IrNi3Ge2Si2 [Pm] | PET-OMat-S (machine-learned potential) | atomic volume 13.6 Å^3/atom
TaNbC2 [R-3m] | DFT (PBE) | density of states within about 0.2 eV of the Fermi energy 0.327 states/eV per atom | average Fermi velocity 7.644 10⁵ m/s
HfSSe, 2D sheet | DFT-LDA | mean 2D Young's modulus 77.82 N/m
LaYAl2O6 [R32], +2.4% biaxial strain in the (0001) plane | DFT (PBEsol) | energy relative to the unstrained structure 16.25 meV per atom | half-trace of the in-plane stress tensor (compression negative) 10.33 GPa